First-principles data

Q: What does DD-PBE0 on HSE06 geometries give for Ti_{Hf} in ferroelectric orthorhombic HfO₂ (charge -2, spin 1, about C1 symmetry, nucleus: Ti with 7 O at 2.15 to 2.40 Å, part of the defect and with the most spin) (remark: the electron may be partly the host's own)?
A: The ∫(ρ↑ − ρ↓) dV over the atom's Voronoi cell is 1.641 electrons.